Within transition-state theory on optB88-vdW//r2SCAN+rVV10, the reaction Ru(EtCp)2 → C14H17Ru* + H* (by C-H scission, on the surface's metal atoms; Ru(EtCp)2 = bis(ethylcyclopentadienyl)ruthenium) at a full inhibitor layer of (dimethylamino)trimethylsilane (bound by SiMe3(NMe2) → SiC3H9* + C2H6N*; 1.1 per nm²), less one molecule per cell, on Ru(0001) with a (2×2) overlayer of 0.25 ML O in hcp hollow sites (at a gas pressure of 10 Pa, in a 1.76 nm² simulation cell) (remark: not checked against measurements; with estimated vibrations) is found to have a Arrhenius activation energy of the reaction from the adsorbed state (250 °C) of 0.55 eV, a log10 of the rate constant of the reaction from the adsorbed state in s⁻¹ (250 °C) of 7.8, a log10 of the reverse rate constant in s⁻¹ (250 °C) of 10.5 and a log10 of the reaction probability per collision (250 °C) of 0.0.
The reaction Hf(MeCp)2Me2 → C14H19Hf* + H* (by C-H scission; Hf(MeCp)2Me2 = dimethylbis(methylcyclopentadienyl)hafnium) at a full inhibitor layer of butanethiol (bound by BuSH → C4H9S* + ½ H2; 6.1 per nm²), less one molecule per cell, on bare W(110) surface (at a gas pressure of 10 Pa, in a 1.48 nm² simulation cell) was studied in transition-state theory on r2SCAN+rVV10 (remark: not checked against measurements; the reference layer relaxed to a lower form; with estimated vibrations), where its Arrhenius activation energy of the reaction from the adsorbed state (250 °C) equals 1.95 eV, its log10 of the prefactor of the reaction from the adsorbed state in s⁻¹ (250 °C) equals 11.3, its log10 of the rate constant of the reaction from the adsorbed state in s⁻¹ (250 °C) equals -7.4 and its log10 of the reaction probability per collision (250 °C) equals -20.6.
The reaction [C6H5O]* + MoCl5 → Cl* + [C6H5O]MoCl4 at a full inhibitor layer of phenol (bound by phenol + OH* → C6H5O* + H2O; 4.1 per nm²), less one molecule per cell, on a-SiO2 slab with 4.1 surface OH per nm² (at a gas pressure of 10 Pa, in a 1.45 nm² simulation cell) was studied in transition-state theory on r2SCAN+rVV10 (remark: not checked against measurements; an unconfirmed saddle; one patch of a glass that a learned potential made; the slab has a lower form; with estimated vibrations), where its Arrhenius activation energy of the reaction from the adsorbed state (400 °C) equals 1.45 eV, its log10 of the prefactor of the reaction from the adsorbed state in s⁻¹ (400 °C) equals 11.3, its log10 of the rate constant of the reaction from the adsorbed state in s⁻¹ (400 °C) equals 0.5, its log10 of the reverse rate constant in s⁻¹ (400 °C) equals 2.9 and its log10 of the reaction probability per collision (400 °C) equals -11.7.
The reaction O-H* + SiH3Cl → O-SiH3* + HCl on a-HfO2 slab with 6.7 surface OH per nm² (at a gas pressure of 10 Pa, in a 1.19 nm² simulation cell) was studied in transition-state theory on rev-vdW-DF2//r2SCAN+rVV10 (remark: this method missed its lab check on sticking probabilities; a lower path may exist; one patch of a glass that a learned potential made; other bonds change too), where its Arrhenius activation energy of the reaction from the adsorbed state (250 °C) equals 0.86 eV, its log10 of the rate constant of the reaction from the adsorbed state in s⁻¹ (250 °C) equals 4.9, its log10 of the reverse rate constant in s⁻¹ (250 °C) equals 4.0 and its log10 of the reaction probability per collision (250 °C) equals -8.2.
The reaction [C4H9S]* + MoCl5 → Cl* + [C4H9S]MoCl4 at a full inhibitor layer of butanethiol (bound by BuSH → C4H9S* + ½ H2; 5.9 per nm²), less one molecule per cell, on bare Cu(100) surface (at a gas pressure of 10 Pa, in a 1.01 nm² simulation cell) was studied in transition-state theory on r2SCAN+rVV10 (remark: not checked against measurements; from a constrained structure, not a true saddle; the adsorbed precursor is ionized, so this holds only at about one per cell; the reference layer relaxed to a lower form; the top may be a constrained point on the way into the layer; with estimated vibrations), where its Arrhenius activation energy of the reaction from the adsorbed state (400 °C) equals 0.53 eV, its log10 of the prefactor of the reaction from the adsorbed state in s⁻¹ (400 °C) equals 12.2 and its log10 of the rate constant of the reaction from the adsorbed state in s⁻¹ (400 °C) equals 8.2.
Within transition-state theory on optB88-vdW//r2SCAN+rVV10, the reaction Ru(cymene)(chd) → Ru(cymene)* + chd* (Ru(cymene)(chd) = (1,3-cyclohexadiene)(p-cymene)ruthenium) at a full inhibitor layer of bis(dimethylamino)dimethylsilane (bound by SiMe2(NMe2)2 → SiC4H12N* + C2H6N*; 1.1 per nm²), less one molecule per cell, on clean TiN(100) (at a gas pressure of 10 Pa, in a 1.78 nm² simulation cell) (remark: not checked against measurements; with estimated vibrations) is found to have a Arrhenius activation energy of the reaction from the adsorbed state (250 °C) of 1.00 eV, a log10 of the rate constant of the reaction from the adsorbed state in s⁻¹ (250 °C) of 3.0, a log10 of the reverse rate constant in s⁻¹ (250 °C) of -4.9 and a log10 of the reaction probability per collision (250 °C) of -2.7.
Within transition-state theory on r2SCAN+rVV10, the reaction Mo(CO)6 → Mo(CO)5* + CO* at a full inhibitor layer of N,N-dimethylaniline (bound by PhNMe2 → C8H10N* + ½ H2; 2.0 per nm²), less one molecule per cell, on bare Mo(110) surface (at a gas pressure of 10 Pa, in a 1.54 nm² simulation cell) (remark: not checked against measurements; an unconfirmed saddle; with estimated vibrations) is found to have a Arrhenius activation energy of the reaction from the adsorbed state (250 °C) of 0.27 eV, a log10 of the prefactor of the reaction from the adsorbed state in s⁻¹ (250 °C) of 13.1, a log10 of the rate constant of the reaction from the adsorbed state in s⁻¹ (250 °C) of 10.5, a log10 of the reverse rate constant in s⁻¹ (250 °C) of 7.3 and a log10 of the forward rate per site in s⁻¹, ignoring the reverse reaction (250 °C) of 4.2.